We ran r2SCAN on Cu3In (P63/mmc) and found that its ΔH_f is 0.0 eV atom⁻¹.
We ran PBEsol on LuPd2Si (Pnma) and found that its ΔH_f is -1.0 eV atom⁻¹.